B2 PdCu (space group Pm-3m), Rh substituting for Pd, 1 in 16
functional: r²SCAN
lattice constant a: 2.977 Å
mean distance from the doped site to its 8 nearest neighbours: 2.564 Å
change in volume per atom: -0.239 %

Pd$_{2}$InO$_{4}$ (space group C2/c)
functional: r²SCAN
lattice constant a: 7.973 Å
lattice constant b: 9.982 Å
lattice constant c: 5.636 Å

YCo4Al (space group P-6m2), Rh substituting for Co (6-fold site), 1 in 24
functional: r²SCAN
lattice constant a: 5.039 Å
lattice constant c: 3.926 Å
mean distance from the doped site to its 6 nearest neighbours: 2.490 Å
change in volume per atom: 0.883 %

PdSnF$_{6}$ (space group P-31c), $\mathrm{Cr_{Pd}}$ defect, 1/6 substitution
functional: r²SCAN
lattice constant a: 5.094 Å
lattice constant c: 9.802 Å
mean distance from the doped site to its 6 nearest neighbours: 1.937 Å
change in volume per atom: -0.970 %